Calculated properties

r²SCAN+rVV10 with HSE06 band edges gives MgGeP$_2$ (110) [I$\bar{4}$2d]/AgGaSe$_2$ (110) [I$\bar{4}$2d], lattice match 2 (remark: this method missed its lab check) a valence band step from AgGaSe$_2$ to MgGeP$_2$ of -0.07 eV and a conduction band step from AgGaSe$_2$ to MgGeP$_2$ of 0.62 eV.
r²SCAN+rVV10 with HSE06 band edges gives the FeAl$_3$Si$_2$ (001) [Pbcn]/ZnAl$_2$Te$_4$ (100) [I$\bar{4}$] interface (remark: this method failed a lab check: a barrier's change between two metals on one substrate) a Schottky barrier Φ$_n$ of 1.52 eV and a Schottky barrier Φ$_p$ of 0.68 eV.
r²SCAN+rVV10 gives the InGaAs$_2$ (100) [P$\bar{4}$m2] [zincblende (110)]/CaZn$_2$As$_2$ (10$\bar{1}$1) [P$\bar{3}$m1] interface a work of separation of 0.51 J m-2, a minimum distance across the interface d$_{min}$ of 2.47 angstrom and a potential step due to the interface dipole of 0.61 eV.
r2SCAN gives the Pd$_5$B$_2$–AlGaN$_2$ (0001) interface an interfacial energy per unit area (γ$_{int}$) of 1.22 J m-2.